{"formula": "ordered Hf0.5Ti0.5Ga2", "sg": "I-4m2", "xc": "PBE", "density of states within about 0.4 eV of the Fermi level [states/eV per atom]": 0.364}
{"formula": "SnNbSe2S2", "sg": "P2/m", "xc": "LAK", "density of states within about 0.4 eV of the Fermi level [states/eV per atom]": 0.348}
{"formula": "BaTaNb2O6 (barium tantalum niobium oxide)", "sg": "Amm2", "case": "neutral native Nb interstitial (Nb(i)), 30-atom cell", "xc": "PBE", "density of states within about 0.4 eV of the Fermi level [states/eV per atom]": 0.334}
{"formula": "TiTaSi4", "sg": "Amm2", "case": "neutral Si vacancy (site 3 of 4), 30-atom cell", "xc": "r2SCAN+rVV10", "density of states within about 0.4 eV of the Fermi level [states/eV per atom]": 0.297}
{"formula": "BaSrTi2O6", "sg": "I4mm", "xc": "PBE", "mean electronic relative permittivity": 5.939, "long-wavelength refractive index (mean over directions)": 2.437, "experimental value": "Ba0.5Sr0.5TiO3 (alloy, Pm-3m): electronic permittivity = 5.48 (298 K, square of refractive index, film deposited at 50% OMR, refractive index squared), refractive index = 1.97 (film, at 800 nm)"}
{"formula": "K2Mg2SbAs", "sg": "C2/c", "xc": "HSEsol", "calculated widest gap near the Fermi level [eV]": 1.847, "calculated gap between filled and empty levels [eV]": 1.847}
{"formula": "CuGaTe2 (copper gallium telluride)", "sg": "R3m", "case": "P substituting for Te (PTe) (next to 1 Cu and 3 Ga), 25% P", "xc": "PBEsol", "lattice constant a [Å]": 4.054, "lattice constant c [Å]": 20.57, "mean distance from the doped site to its 4 nearest neighbours [Å]": 2.381, "change in volume per atom [%]": -9.316}
{"formula": "rock salt TiN(110) slab", "sg": "Fm-3m", "case": "10.5 Å film", "xc": "PBE", "surface energy [J/m²]": 2.66}